- a Ga dangling bond (backed by three N) near the interface of SiO2 on the polar faces of Al0.25Ga0.75N, 0.6 Å into the Al0.25Ga0.75N from interface 1, the metal face, (0001), of Al0.25Ga0.75N against SiO2, total charge 0, reaction: among the atoms of Ga-H + HCl, a step that breaks Ga-O, Ga-H and Cl-H and forms Al-Cl and H-H: r²SCAN+rVV10 (remark: one path at one site in one model; an end point may not be fully relaxed; may include a change elsewhere in the stack; the path dips below its end; not checked against measurements) final-state energy relative to the isolated neutral passivated site and gas-phase HCl -0.86 eV